Relaxed structures from a DFT study of a neutral Sn atom on Si's site in Br-covered Si(001)-2×1

They can include metastable forms and reference structures, such as a clean host or a free molecule. Learned potentials proposed many of the starting structures, and made any amorphous part.

A slab (Br16H32Si223Sn), relaxed in r2SCAN+rVV10 with the first 64 atoms held:
272
Lattice="15.3748 0 0 0 15.3748 0 0 0 32.5" pbc="T T F"
H 1.133 1.922 6
H 2.711 1.922 6
H 4.977 1.922 6
H 6.554 1.922 6
H 8.82 1.922 6
H 10.398 1.922 6
H 12.664 1.922 6
H 14.242 1.922 6
H 1.133 5.766 6
H 2.711 5.766 6
H 4.977 5.766 6
H 6.554 5.766 6
H 8.82 5.766 6
H 10.398 5.766 6
H 12.664 5.766 6
H 14.242 5.766 6
H 1.133 9.609 6
H 2.711 9.609 6
H 4.977 9.609 6
H 6.554 9.609 6
H 8.82 9.609 6
H 10.398 9.609 6
H 12.664 9.609 6
H 14.242 9.609 6
H 1.133 13.453 6
H 2.711 13.453 6
H 4.977 13.453 6
H 6.554 13.453 6
H 8.82 13.453 6
H 10.398 13.453 6
H 12.664 13.453 6
H 14.242 13.453 6
Si 0 1.922 6.968
Si 3.844 1.922 6.968
Si 7.687 1.922 6.968
Si 11.531 1.922 6.968
Si 0 5.766 6.968
Si 3.844 5.766 6.968
Si 7.687 5.766 6.968
Si 11.531 5.766 6.968
Si 0 9.609 6.968
Si 3.844 9.609 6.968
Si 7.687 9.609 6.968
Si 11.531 9.609 6.968
Si 0 13.453 6.968
Si 3.844 13.453 6.968
Si 7.687 13.453 6.968
Si 11.531 13.453 6.968
Si 0 0 8.327
Si 3.844 0 8.327
Si 7.687 0 8.327
Si 11.531 0 8.327
Si 0 3.844 8.327
Si 3.844 3.844 8.327
Si 7.687 3.844 8.327
Si 11.531 3.844 8.327
Si 0 7.687 8.327
Si 3.844 7.687 8.327
Si 7.687 7.687 8.327
Si 11.531 7.687 8.327
Si 0 11.531 8.327
Si 3.844 11.531 8.327
Si 7.687 11.531 8.327
Si 11.531 11.531 8.327
Si 1.922 0.002 9.68
Si 5.765 0 9.687
Si 9.609 0.001 9.681
Si 13.453 0 9.688
Si 1.922 3.844 9.681
Si 5.765 3.844 9.688
Si 9.609 3.844 9.681
Si 13.453 3.844 9.688
Si 1.922 7.687 9.681
Si 5.765 7.687 9.688
Si 9.609 7.687 9.682
Si 13.453 7.687 9.688
Si 1.922 11.529 9.68
Si 5.765 11.531 9.688
Si 9.609 11.53 9.681
Si 13.453 11.531 9.688
Si 1.922 1.923 11.037
Si 5.765 1.922 11.049
Si 9.609 1.922 11.038
Si 13.453 1.922 11.049
Si 1.922 5.766 11.037
Si 5.765 5.766 11.049
Si 9.609 5.766 11.038
Si 13.453 5.765 11.049
Si 1.922 9.608 11.038
Si 5.765 9.609 11.049
Si 9.609 9.609 11.038
Si 13.454 9.609 11.049
Si 1.922 13.453 11.03
Si 5.765 13.453 11.048
Si 9.609 13.453 11.035
Si 13.454 13.453 11.048
Si 0.007 1.922 12.403
Si 3.836 1.923 12.403
Si 7.693 1.922 12.402
Si 11.525 1.922 12.402
Si 0.007 5.765 12.402
Si 3.836 5.766 12.402
Si 7.694 5.765 12.402
Si 11.525 5.766 12.402
Si 0.007 9.608 12.403
Si 3.836 9.609 12.403
Si 7.694 9.609 12.402
Si 11.525 9.609 12.402
Si 0.011 13.452 12.396
Si 3.832 13.453 12.396
Si 7.694 13.452 12.399
Si 11.524 13.453 12.399
Si 11.521 -0.001 13.759
Si 0.011 3.845 13.763
Si 3.832 3.846 13.763
Si 7.697 3.844 13.762
Si 11.521 3.844 13.762
Si 0.011 7.685 13.763
Si 3.832 7.686 13.763
Si 7.697 7.687 13.762
Si 11.521 7.687 13.762
Si 0.016 11.533 13.757
Si 3.828 11.534 13.757
Si 7.697 11.532 13.76
Si 11.521 11.533 13.76
Si 0.015 15.371 13.757
Si 3.828 15.372 13.757
Si 7.697 15.373 13.76
Si 1.922 0 15.146
Si 1.922 3.845 15.147
Si 5.765 3.845 15.1
Si 9.609 3.843 15.142
Si 13.453 3.844 15.1
Si 1.922 7.686 15.147
Si 5.765 7.687 15.1
Si 9.609 7.688 15.143
Si 13.453 7.687 15.101
Si 1.922 11.531 15.146
Si 5.76 11.538 15.09
Si 9.609 11.533 15.14
Si 13.459 11.538 15.09
Si 5.76 15.368 15.09
Si 9.609 15.373 15.14
Si 13.459 15.368 15.09
Si 5.755 1.913 16.436
Si 13.463 1.913 16.437
Si 5.755 9.619 16.437
Si 13.463 9.619 16.437
Si 13.455 13.453 16.45
Si 1.922 1.924 16.516
Si 9.609 1.92 16.508
Si 1.922 5.766 16.518
Si 5.768 5.766 16.455
Si 9.609 5.766 16.51
Si 13.451 5.765 16.455
Si 1.922 9.608 16.516
Si 9.609 9.612 16.508
Si 1.922 13.453 16.515
Si 5.764 13.453 16.45
Si 9.609 13.453 16.511
Si 3.878 1.922 17.843
Si 7.641 1.907 17.821
Si 11.577 1.907 17.821
Si 15.341 1.922 17.843
Si 3.878 5.765 17.846
Si 7.66 5.766 17.845
Si 11.558 5.765 17.845
Si 15.34 5.766 17.846
Si 3.878 9.609 17.843
Si 7.641 9.624 17.821
Si 11.577 9.624 17.82
Si 15.341 9.609 17.843
Si 3.877 13.453 17.844
Si 7.654 13.453 17.84
Si 11.564 13.453 17.84
Si 15.342 13.453 17.844
Si 3.892 0.001 19.204
Si 7.641 -0.001 19.201
Si 11.578 -0.001 19.201
Si 15.327 0.001 19.204
Si 3.897 3.844 19.207
Si 7.623 3.821 19.178
Si 11.596 3.821 19.178
Si 15.322 3.844 19.207
Si 3.897 7.687 19.207
Si 7.623 7.71 19.179
Si 11.596 7.71 19.178
Si 15.322 7.687 19.207
Si 3.892 11.53 19.204
Si 7.641 11.533 19.201
Si 11.578 11.532 19.201
Si 15.327 11.53 19.204
Si 9.609 3.702 20.381
Si 9.609 7.828 20.381
Si 1.922 0 20.465
Si 1.922 3.84 20.461
Si 1.922 7.691 20.461
Si 1.922 11.532 20.465
Si 9.609 11.548 20.467
Si 9.609 15.357 20.467
Si 5.768 0.002 20.656
Si 13.45 0.002 20.656
Si 5.773 3.844 20.667
Si 13.446 3.844 20.667
Si 5.773 7.687 20.667
Si 13.446 7.687 20.667
Si 5.768 11.529 20.656
Si 13.45 11.53 20.656
Si 1.922 1.921 21.792
Si 9.609 1.88 21.809
Si 1.922 5.766 21.779
Sn 9.61 5.765 21.822
Si 1.922 9.61 21.792
Si 9.61 9.651 21.808
Si 1.922 13.453 21.793
Si 9.61 13.453 21.793
Si 5.766 13.453 22.046
Si 13.453 13.453 22.047
Si 5.772 1.921 22.057
Si 13.447 1.921 22.057
Si 5.747 5.765 22.073
Si 13.472 5.765 22.073
Si 5.772 9.61 22.057
Si 13.447 9.611 22.057
Si 0.097 1.92 23.284
Si 3.746 1.921 23.285
Si 7.788 1.931 23.306
Si 11.43 1.931 23.306
Si 0.12 5.766 23.278
Si 3.724 5.765 23.278
Si 0.098 9.611 23.283
Si 3.746 9.61 23.284
Si 7.789 9.6 23.305
Si 11.43 9.6 23.305
Si 0.097 13.453 23.285
Si 3.747 13.453 23.284
Si 7.785 13.453 23.283
Si 11.434 13.452 23.283
Si 7.652 5.767 23.464
Si 11.567 5.765 23.465
Si 0.716 0 24.495
Si 3.128 -0.001 24.494
Si 0.719 3.841 24.492
Si 3.126 3.842 24.494
Si 0.717 7.69 24.493
Si 3.127 7.69 24.493
Si 0.717 11.531 24.494
Si 3.126 11.532 24.494
Si 8.403 11.535 24.5
Si 10.816 11.535 24.5
Si 8.403 15.371 24.5
Si 10.816 15.371 24.5
Si 8.392 3.837 24.571
Si 10.823 3.836 24.571
Si 8.396 7.695 24.57
Si 10.827 7.695 24.571
Br 15.356 0.002 26.59
Br 15.336 3.849 26.579
Br 3.88 3.857 26.582
Br 3.879 7.674 26.582
Br 15.337 7.682 26.581
Br 3.856 11.537 26.591
Br 15.36 11.528 26.591
Br 7.672 11.552 26.596
Br 11.545 11.553 26.597
Br 7.669 15.348 26.595
Br 3.861 15.369 26.59
Br 11.552 15.351 26.594
Br 7.699 3.762 26.682
Br 11.509 3.762 26.685
Br 7.709 7.765 26.685
Br 11.518 7.769 26.684

A slab (Br16H32Si223Sn), relaxed in r2SCAN+rVV10 with the first 64 atoms held:
272
Lattice="15.3748 0 0 0 15.3748 0 0 0 32.5" pbc="T T F"
H 1.133 1.922 6
H 2.711 1.922 6
H 4.977 1.922 6
H 6.554 1.922 6
H 8.82 1.922 6
H 10.398 1.922 6
H 12.664 1.922 6
H 14.242 1.922 6
H 1.133 5.766 6
H 2.711 5.766 6
H 4.977 5.766 6
H 6.554 5.766 6
H 8.82 5.766 6
H 10.398 5.766 6
H 12.664 5.766 6
H 14.242 5.766 6
H 1.133 9.609 6
H 2.711 9.609 6
H 4.977 9.609 6
H 6.554 9.609 6
H 8.82 9.609 6
H 10.398 9.609 6
H 12.664 9.609 6
H 14.242 9.609 6
H 1.133 13.453 6
H 2.711 13.453 6
H 4.977 13.453 6
H 6.554 13.453 6
H 8.82 13.453 6
H 10.398 13.453 6
H 12.664 13.453 6
H 14.242 13.453 6
Si 0 1.922 6.968
Si 3.844 1.922 6.968
Si 7.687 1.922 6.968
Si 11.531 1.922 6.968
Si 0 5.766 6.968
Si 3.844 5.766 6.968
Si 7.687 5.766 6.968
Si 11.531 5.766 6.968
Si 0 9.609 6.968
Si 3.844 9.609 6.968
Si 7.687 9.609 6.968
Si 11.531 9.609 6.968
Si 0 13.453 6.968
Si 3.844 13.453 6.968
Si 7.687 13.453 6.968
Si 11.531 13.453 6.968
Si 0 0 8.327
Si 3.844 0 8.327
Si 7.687 0 8.327
Si 11.531 0 8.327
Si 0 3.844 8.327
Si 3.844 3.844 8.327
Si 7.687 3.844 8.327
Si 11.531 3.844 8.327
Si 0 7.687 8.327
Si 3.844 7.687 8.327
Si 7.687 7.687 8.327
Si 11.531 7.687 8.327
Si 0 11.531 8.327
Si 3.844 11.531 8.327
Si 7.687 11.531 8.327
Si 11.531 11.531 8.327
Si 1.922 0 9.681
Si 5.766 0 9.687
Si 9.609 0 9.681
Si 13.453 0 9.682
Si 1.922 3.843 9.682
Si 5.766 3.843 9.688
Si 9.609 3.843 9.682
Si 13.453 3.843 9.687
Si 1.922 7.687 9.682
Si 5.766 7.687 9.688
Si 9.609 7.687 9.682
Si 13.453 7.687 9.686
Si 1.922 11.531 9.682
Si 5.766 11.531 9.688
Si 9.609 11.531 9.682
Si 13.453 11.532 9.687
Si 1.922 1.921 11.038
Si 5.766 1.921 11.049
Si 9.609 1.921 11.038
Si 13.453 1.918 11.043
Si 1.922 5.765 11.038
Si 5.766 5.765 11.049
Si 9.609 5.765 11.038
Si 13.453 5.765 11.047
Si 1.922 9.61 11.038
Si 5.766 9.609 11.049
Si 9.609 9.61 11.038
Si 13.453 9.609 11.047
Si 1.922 13.454 11.038
Si 5.766 13.454 11.049
Si 9.609 13.454 11.038
Si 13.453 13.457 11.043
Si 0.003 1.917 12.398
Si 3.838 1.921 12.403
Si 7.693 1.92 12.403
Si 11.528 1.917 12.398
Si 0.005 5.765 12.401
Si 3.837 5.765 12.403
Si 7.694 5.765 12.403
Si 11.526 5.765 12.401
Si 0.005 9.61 12.401
Si 3.837 9.61 12.403
Si 7.694 9.61 12.403
Si 11.526 9.61 12.401
Si 0.003 13.458 12.398
Si 3.838 13.455 12.403
Si 7.693 13.454 12.403
Si 11.528 13.458 12.398
Si 0.01 0 13.764
Si 3.835 0 13.766
Si 7.696 0 13.766
Si 11.521 0 13.764
Si 0.003 3.837 13.753
Si 3.834 3.842 13.762
Si 7.697 3.842 13.762
Si 11.528 3.838 13.753
Si 0.008 7.687 13.761
Si 3.833 7.688 13.762
Si 7.698 7.687 13.762
Si 11.523 7.688 13.761
Si 0.003 11.537 13.753
Si 3.834 11.533 13.762
Si 7.697 11.532 13.762
Si 11.528 11.538 13.753
Si 1.923 0 15.147
Si 5.766 0 15.107
Si 9.608 0 15.147
Si 13.453 0 15.104
Si 1.912 3.832 15.129
Si 5.766 3.843 15.104
Si 9.619 3.832 15.129
Si 13.453 3.842 15.101
Si 1.919 7.687 15.14
Si 5.766 7.687 15.1
Si 9.612 7.687 15.14
Si 13.453 7.687 15.103
Si 1.912 11.542 15.129
Si 5.766 11.532 15.104
Si 9.619 11.542 15.129
Si 13.453 11.533 15.101
Si 1.923 1.923 16.514
Si 5.766 1.923 16.459
Si 9.609 1.923 16.514
Si 13.453 1.922 16.455
Si 1.906 5.75 16.49
Si 9.625 5.75 16.49
Si 5.766 5.767 16.453
Si 13.453 5.764 16.453
Si 1.906 9.625 16.49
Si 5.766 9.608 16.453
Si 9.625 9.625 16.49
Si 13.453 9.611 16.453
Si 1.923 13.452 16.514
Si 5.766 13.452 16.459
Si 9.608 13.452 16.514
Si 13.453 13.453 16.455
Si 3.875 1.923 17.85
Si 7.656 1.923 17.85
Si 11.561 1.922 17.844
Si 15.345 1.923 17.844
Si 3.852 5.744 17.814
Si 7.679 5.744 17.814
Si 11.563 5.765 17.843
Si 15.342 5.765 17.843
Si 3.852 9.631 17.814
Si 7.679 9.631 17.814
Si 11.563 9.61 17.843
Si 15.343 9.61 17.843
Si 3.875 13.451 17.85
Si 7.656 13.452 17.85
Si 11.561 13.452 17.844
Si 15.345 13.452 17.844
Si 3.761 7.687 19.108
Si 7.77 7.688 19.108
Si 3.889 0 19.211
Si 7.642 0 19.211
Si 11.573 0 19.203
Si 15.333 0 19.203
Si 3.888 3.846 19.213
Si 7.643 3.846 19.213
Si 11.577 3.844 19.205
Si 15.329 3.845 19.205
Si 11.594 7.687 19.208
Si 15.312 7.687 19.208
Si 3.888 11.529 19.213
Si 7.643 11.529 19.213
Si 11.577 11.53 19.205
Si 15.329 11.53 19.205
Si 1.921 0 20.477
Si 9.61 0 20.477
Si 1.919 3.843 20.475
Si 9.612 3.843 20.475
Si 1.888 7.687 20.478
Si 9.643 7.687 20.478
Si 1.919 11.532 20.475
Si 9.612 11.532 20.475
Si 13.453 0 20.646
Si 5.765 0 20.665
Si 5.766 3.813 20.67
Si 13.453 3.845 20.656
Sn 5.765 7.688 20.683
Si 13.453 7.687 20.659
Si 13.453 11.53 20.656
Si 5.766 11.562 20.67
Si 1.919 1.923 21.805
Si 9.612 1.923 21.805
Si 1.927 5.761 21.808
Si 9.604 5.761 21.807
Si 1.927 9.614 21.807
Si 9.604 9.614 21.807
Si 1.919 13.452 21.805
Si 9.612 13.451 21.805
Si 13.453 1.918 22.041
Si 13.453 13.457 22.041
Si 5.765 1.906 22.061
Si 13.453 5.765 22.053
Si 13.453 9.609 22.053
Si 5.765 13.469 22.061
Si 5.765 5.623 22.18
Si 5.765 9.752 22.181
Si 0.088 1.919 23.289
Si 3.741 1.924 23.3
Si 7.79 1.924 23.3
Si 11.443 1.919 23.289
Si 3.724 5.736 23.34
Si 7.807 5.737 23.34
Si 0.097 5.762 23.296
Si 11.434 5.762 23.296
Si 0.097 9.613 23.296
Si 3.724 9.638 23.34
Si 7.807 9.638 23.34
Si 11.434 9.613 23.296
Si 0.088 13.456 23.289
Si 3.741 13.451 23.3
Si 7.79 13.451 23.3
Si 11.444 13.456 23.289
Si 0.709 0 24.501
Si 3.121 0 24.502
Si 8.41 0 24.502
Si 10.822 0 24.501
Si 0.689 3.833 24.514
Si 3.092 3.823 24.539
Si 8.438 3.823 24.539
Si 10.842 3.833 24.515
Si 0.714 7.687 24.506
Si 3.13 7.687 24.521
Si 8.402 7.688 24.521
Si 10.817 7.687 24.505
Si 0.689 11.542 24.514
Si 10.842 11.542 24.515
Si 3.092 11.552 24.539
Si 8.438 11.552 24.539
Br 3.857 0.001 26.598
Br 7.675 -0.001 26.598
Br 11.553 0 26.598
Br 15.353 0 26.598
Br 3.835 3.824 26.632
Br 7.693 3.823 26.631
Br 11.581 3.84 26.608
Br 15.322 3.84 26.607
Br 3.855 7.688 26.621
Br 7.679 7.686 26.622
Br 11.553 7.688 26.601
Br 15.354 7.687 26.601
Br 11.582 11.535 26.608
Br 15.323 11.535 26.607
Br 3.836 11.551 26.632
Br 7.693 11.551 26.631

A slab (Br16H32Si223Sn), relaxed in r2SCAN+rVV10 with the first 64 atoms held:
272
Lattice="15.3748 0 0 0 15.3748 0 0 0 32.5" pbc="T T F"
H 1.133 1.922 6
H 2.711 1.922 6
H 4.977 1.922 6
H 6.554 1.922 6
H 8.82 1.922 6
H 10.398 1.922 6
H 12.664 1.922 6
H 14.242 1.922 6
H 1.133 5.766 6
H 2.711 5.766 6
H 4.977 5.766 6
H 6.554 5.766 6
H 8.82 5.766 6
H 10.398 5.766 6
H 12.664 5.766 6
H 14.242 5.766 6
H 1.133 9.609 6
H 2.711 9.609 6
H 4.977 9.609 6
H 6.554 9.609 6
H 8.82 9.609 6
H 10.398 9.609 6
H 12.664 9.609 6
H 14.242 9.609 6
H 1.133 13.453 6
H 2.711 13.453 6
H 4.977 13.453 6
H 6.554 13.453 6
H 8.82 13.453 6
H 10.398 13.453 6
H 12.664 13.453 6
H 14.242 13.453 6
Si 0 1.922 6.968
Si 3.844 1.922 6.968
Si 7.687 1.922 6.968
Si 11.531 1.922 6.968
Si 0 5.766 6.968
Si 3.844 5.766 6.968
Si 7.687 5.766 6.968
Si 11.531 5.766 6.968
Si 0 9.609 6.968
Si 3.844 9.609 6.968
Si 7.687 9.609 6.968
Si 11.531 9.609 6.968
Si 0 13.453 6.968
Si 3.844 13.453 6.968
Si 7.687 13.453 6.968
Si 11.531 13.453 6.968
Si 0 0 8.327
Si 3.844 0 8.327
Si 7.687 0 8.327
Si 11.531 0 8.327
Si 0 3.844 8.327
Si 3.844 3.844 8.327
Si 7.687 3.844 8.327
Si 11.531 3.844 8.327
Si 0 7.687 8.327
Si 3.844 7.687 8.327
Si 7.687 7.687 8.327
Si 11.531 7.687 8.327
Si 0 11.531 8.327
Si 3.844 11.531 8.327
Si 7.687 11.531 8.327
Si 11.531 11.531 8.327
Si 1.922 0 9.676
Si 5.766 0 9.688
Si 9.609 0 9.681
Si 13.453 0 9.687
Si 1.922 3.843 9.681
Si 5.766 3.843 9.688
Si 9.609 3.844 9.682
Si 13.453 3.843 9.688
Si 1.922 7.688 9.681
Si 5.766 7.688 9.688
Si 9.609 7.688 9.682
Si 13.453 7.687 9.688
Si 1.922 11.532 9.681
Si 5.766 11.532 9.688
Si 9.609 11.531 9.682
Si 13.453 11.531 9.688
Si 1.922 1.918 11.032
Si 5.766 1.921 11.049
Si 9.609 1.921 11.038
Si 13.452 1.921 11.049
Si 1.922 5.766 11.036
Si 5.765 5.765 11.049
Si 9.609 5.766 11.039
Si 13.453 5.765 11.049
Si 1.922 9.609 11.036
Si 5.765 9.61 11.049
Si 9.609 9.61 11.039
Si 13.453 9.61 11.049
Si 1.922 13.457 11.032
Si 5.766 13.454 11.049
Si 9.609 13.454 11.038
Si 13.452 13.454 11.049
Si 0.01 1.917 12.397
Si 3.834 1.918 12.397
Si 7.695 1.921 12.403
Si 11.524 1.921 12.403
Si 0.008 5.765 12.402
Si 3.836 5.765 12.402
Si 7.694 5.765 12.403
Si 11.525 5.765 12.403
Si 0.008 9.61 12.402
Si 3.836 9.61 12.402
Si 7.694 9.61 12.403
Si 11.525 9.61 12.403
Si 0.01 13.457 12.397
Si 3.834 13.458 12.397
Si 7.695 13.454 12.403
Si 11.524 13.454 12.403
Si 0.011 0 13.763
Si 3.833 0.001 13.763
Si 7.698 0 13.765
Si 11.521 0 13.765
Si 0.018 3.837 13.754
Si 3.827 3.838 13.753
Si 7.698 3.842 13.763
Si 11.521 3.843 13.763
Si 0.012 7.687 13.761
Si 3.832 7.688 13.761
Si 7.696 7.687 13.762
Si 11.522 7.688 13.762
Si 0.017 11.537 13.754
Si 3.826 11.538 13.754
Si 7.698 11.532 13.762
Si 11.52 11.533 13.763
Si 1.922 0 15.145
Si 5.766 0 15.103
Si 9.609 0 15.147
Si 13.453 0 15.103
Si 1.922 3.841 15.144
Si 5.756 3.832 15.086
Si 9.609 3.845 15.147
Si 13.463 3.831 15.087
Si 1.922 7.687 15.146
Si 5.763 7.688 15.099
Si 9.609 7.688 15.142
Si 13.456 7.687 15.099
Si 1.922 11.534 15.144
Si 5.756 11.544 15.086
Si 9.609 11.53 15.147
Si 13.462 11.543 15.087
Si 5.751 5.749 16.431
Si 13.468 5.749 16.431
Si 5.751 9.626 16.431
Si 13.468 9.626 16.431
Si 1.922 1.921 16.515
Si 5.765 1.921 16.454
Si 9.609 1.923 16.516
Si 13.453 1.921 16.454
Si 1.922 5.764 16.513
Si 9.609 5.77 16.515
Si 1.922 9.611 16.513
Si 9.609 9.605 16.515
Si 1.922 13.454 16.515
Si 5.765 13.454 16.454
Si 9.609 13.452 16.516
Si 13.453 13.454 16.455
Si 3.876 1.92 17.846
Si 7.656 1.923 17.847
Si 11.563 1.922 17.847
Si 15.343 1.92 17.845
Si 7.633 5.747 17.817
Si 11.586 5.746 17.817
Si 3.876 5.763 17.843
Si 15.343 5.763 17.843
Si 3.876 9.611 17.843
Si 7.633 9.629 17.817
Si 11.586 9.628 17.817
Si 15.343 9.612 17.843
Si 3.876 13.455 17.845
Si 7.656 13.453 17.847
Si 11.563 13.452 17.847
Si 15.343 13.455 17.845
Si 7.495 7.688 19.115
Si 11.724 7.687 19.115
Si 3.893 0 19.209
Si 7.643 0 19.209
Si 11.576 0 19.209
Si 15.326 0 19.209
Si 3.891 3.843 19.205
Si 7.64 3.845 19.21
Si 11.579 3.844 19.21
Si 15.329 3.843 19.205
Si 3.875 7.687 19.205
Si 15.344 7.687 19.204
Si 3.89 11.532 19.205
Si 7.64 11.531 19.209
Si 11.579 11.53 19.21
Si 15.328 11.532 19.205
Si 1.922 0 20.469
Si 9.609 0 20.478
Si 1.922 3.842 20.468
Si 9.61 3.804 20.476
Si 1.922 7.687 20.466
Sn 9.61 7.687 20.476
Si 1.922 11.533 20.468
Si 9.609 11.571 20.476
Si 5.77 0 20.662
Si 13.449 0 20.662
Si 5.765 3.84 20.659
Si 13.454 3.84 20.659
Si 5.73 7.688 20.666
Si 13.49 7.687 20.665
Si 5.765 11.535 20.659
Si 13.454 11.534 20.659
Si 1.922 1.922 21.797
Si 9.609 1.903 21.81
Si 1.922 5.766 21.792
Si 1.922 9.609 21.792
Si 1.922 13.453 21.797
Si 9.609 13.471 21.81
Si 9.609 5.62 21.912
Si 9.609 9.755 21.912
Si 5.771 1.922 22.058
Si 13.449 1.922 22.058
Si 5.769 5.758 22.057
Si 13.45 5.758 22.057
Si 5.769 9.617 22.057
Si 13.45 9.617 22.057
Si 5.77 13.453 22.058
Si 13.448 13.453 22.058
Si 0.097 1.921 23.289
Si 3.747 1.922 23.288
Si 7.788 1.927 23.306
Si 11.432 1.927 23.306
Si 7.762 5.735 23.349
Si 11.457 5.735 23.349
Si 0.1 5.764 23.285
Si 3.744 5.764 23.285
Si 0.1 9.61 23.285
Si 3.745 9.611 23.285
Si 7.762 9.64 23.349
Si 11.457 9.64 23.349
Si 7.787 13.448 23.306
Si 11.432 13.448 23.306
Si 0.097 13.453 23.288
Si 3.747 13.453 23.288
Si 0.716 0 24.499
Si 3.128 0 24.498
Si 8.403 0 24.508
Si 10.817 0 24.508
Si 0.717 3.843 24.498
Si 3.128 3.843 24.498
Si 0.716 7.687 24.495
Si 3.128 7.688 24.494
Si 8.402 7.688 24.506
Si 10.817 7.687 24.506
Si 0.716 11.531 24.498
Si 3.128 11.532 24.498
Si 8.397 3.829 24.566
Si 10.822 3.829 24.566
Si 8.397 11.546 24.566
Si 10.822 11.546 24.566
Br 3.864 0.002 26.594
Br 7.673 -0.001 26.606
Br 11.549 0 26.605
Br 15.357 -0.001 26.595
Br 3.868 3.846 26.592
Br 15.352 3.847 26.593
Br 3.867 7.69 26.589
Br 7.685 7.687 26.611
Br 11.535 7.687 26.61
Br 15.353 7.687 26.59
Br 3.867 11.527 26.592
Br 15.352 11.529 26.592
Br 7.678 3.787 26.667
Br 11.541 3.788 26.667
Br 7.678 11.586 26.668
Br 11.542 11.587 26.666
